DFT results

| formula | case | functional | remark | result |
|---|---|---|---|---|
| single layer of Ga$_2$Te$_3$ adopting an α-In$_2$Se$_3$-type lattice | polar starting point (bottom metal in tetrahedra, top metal in octahedra), relaxed | PBEsol | not checked against measurements; the polar form is unstable; another form is lower than the polar one | unit cell length a 4.075 Å; vertical distance between the topmost and bottommost atoms 6.88 Å; vertical position of the middle anion relative to the mean of the two metal heights (positive up) 0.431 Å; P_2D (out of plane, positive upward) -7.04 pC/m; out-of-plane electrostatic potential difference Δφ, vacuum above minus below -0.795 V |
| 5-layer MoSe$_2$ in AbA BcB CaC BcB AbA stacking | site order: bottom to top, uppercase = anion | r2SCAN+rVV10 | - | fixed lattice constant (a = a$_{monolayer}$) 3.302 Å; electrostatic potential difference (vacuum above minus vacuum below) 0.0 mV; P_2D (out of plane, positive upward) 0.000 pC/m |